Compound & Symmetry & Case & Method & Result \\
\hline
Ir₂La₂P₃Pt₂ & No. 119 & neutral lanthanum-site vacancy, 36-atom supercell & r2SCAN & density of states within about 0.4 eV of the Fermi level 0.291 states/eV per atom \\
CrLa₂NiO₆ & No. 148 & - & AM05 & density of states within about 0.4 eV of the Fermi level 0.466 states/eV per atom; spin polarisation near the Fermi level 77.49 %; largest spin moment on one atom 1.977 μB \\